Calculated properties

compound & space group & system & functional & remark & E_surf [J m-2] & observed \\
\hline
PbZrO3 & P4/nmm & (001) surface & r2SCAN meta-GGA & - & 0.06 & - \\
CuLi2Sn (331) surface & No. 216 & - & r2SCAN meta-GGA & - & 0.82 & - \\
iron monoaluminide (FeAl) & No. 123 & (110) surface plane & r2SCAN meta-GGA & - & 1.90 & - \\
Pd3Zn2 (311) surface & No. 65 & - & r2SCAN meta-GGA & - & 1.49 & - \\
silver thiophosphate (Ag3PS4) & No. 121 & (110) surface plane & r2SCAN meta-GGA & - & 0.31 & - \\
ScIn4S7 & C2/m & (100) surface & r²SCAN+rVV10 & - & 0.40 & - \\
B12Pa (0001) surface & No. 194 & - & r2SCAN meta-GGA & - & 2.60 & - \\
Sc5As4Te & Immm & (010) surface & r2SCAN meta-GGA & - & 0.59 & - \\
Zn4Zr5 (105) surface & No. 139 & - & r2SCAN meta-GGA & - & 1.91 & - \\
Cl4Ga2O (11-1) surface & No. 2 & - & r²SCAN+rVV10 & perhaps lowered by a distortion & 0.19 & - \\
C3CaMg2O9 (110) surface & No. 9 & - & r2SCAN meta-GGA & - & 0.83 & - \\
As4Bi4O11S (010) surface & No. 2 & - & r²SCAN+D4 & - & 0.29 & - \\
BrINa4Pb2Sb2 (10-17) surface & No. 160 & - & r²SCAN+rVV10 & may be polar & 0.42 & - \\
Cs2ORb (10-13) surface & No. 164 & - & r²SCAN+rVV10 & perhaps lowered by a distortion & 0.08 & - \\
BaCu2Zn9 & I41/amd & (110) surface & r2SCAN meta-GGA & - & 1.07 & - \\
AlMgPt6 (331) surface & No. 225 & - & r2SCAN meta-GGA & - & 1.94 & - \\
AlGaGe3Os3 (103) surface & No. 81 & - & r2SCAN meta-GGA & may be polar & 1.79 & - \\
Al3MgSi6 (001) surface & No. 51 & - & r2SCAN meta-GGA & - & 0.82 & - \\
B2Hf2Re (301) surface & No. 127 & - & DFT (PBEsol) & - & 3.47 & - \\
tetragonal β-bismuth oxide (100) surface & - & - & r2SCAN meta-GGA & - & 0.39 & - \\
cadmium diarsenide (CdAs2) & No. 98 & (211) surface plane & r2SCAN meta-GGA & perhaps lowered by a distortion & 0.52 & - \\
trifluoramine oxide (NOF3) & No. 14 & (10-1) surface plane & r²SCAN+rVV10 & - & 0.09 & - \\
α-zirconium (10-10) surface & - & - & r²SCAN+D4 & - & 1.89 & Zr (α (hcp), P63/mmc): mean surface energy = 1.9 J/m² \\
La3YIn4Bi4Sb4 & Pm & (11-4) surface & r²SCAN+rVV10 & - & 0.71 & - \\
CrN10O2Sn3Zn8 (130) surface & No. 7 & no spin & r2SCAN meta-GGA & may be polar & 1.22 & - \\
Br5Sn2Tl (100) surface & No. 14 & - & r²SCAN+rVV10 & - & 0.27 & - \\
CaLa3O14Rh4 (011) surface & No. 51 & - & r2SCAN meta-GGA & - & 1.03 & - \\
GePb2SnTe4 (11-3) surface & No. 8 & - & r²SCAN+rVV10 & - & 0.35 & - \\
CuS2Zn (01-15) surface & No. 160 & - & r2SCAN meta-GGA & - & 0.57 & - \\
AuCsZn (01-15) surface & No. 166 & - & r2SCAN meta-GGA & - & 0.32 & - \\
NbSiV2 (112) surface & No. 131 & - & r2SCAN meta-GGA & - & 2.16 & - \\
Cd4Li2MgSiTe8 (112) surface & No. 119 & - & r²SCAN+rVV10 & - & 0.35 & - \\